Ce5Si4 [P6/mmm]; DFT (r2SCAN); density 6.08 g/cm³; energy above competing phases 29 meV/atom; cohesive energy 4.96 eV/atom; states at Fermi level 1.33 per eV per atom; vs lab value: Ce5Si4 (P41212): density = 5.707 g/cm³ (X-ray)
trigonal GeSi3 [P-3m1]; r2SCAN+rVV10; density 3.15 g/cm³; energy above competing phases 8 meV/atom; cohesive energy 4.62 eV/atom
double perovskite Ba2YOsO6; DFT (r2SCAN); density 7.36 g/cm³; energy above competing phases -100 meV/atom; cohesive energy 6.11 eV/atom
stannite Ag2CdGeSe4; DFT (PBEsol); density 5.79 g/cm³; energy above competing phases 8 meV/atom; states at Fermi level 0.01 per eV per atom